titanium tantalum selenide TiTa2Se6 [C2/m] by DFT-HSE06 => calculated band gap with spin-orbit coupling 0.00 eV
C8H16MnN6O8 [P2_1/c] by r2SCAN+rVV10 => magnetisation 0.15 T
La6AsP2S3 [C2/m] by r2SCAN+rVV10 => permittivity at 633 nm (ε1) 4.6, permittivity at 633 nm (ε2) 0.85
lithium bismuth tungsten oxide LiBiW2O8 [P2/c] by DFT-r2SCAN => nearest neighbours (W–O) 1.78 Å, nearest neighbours (Li–O) 1.99 Å, nearest neighbours (Bi–O) 2.31 Å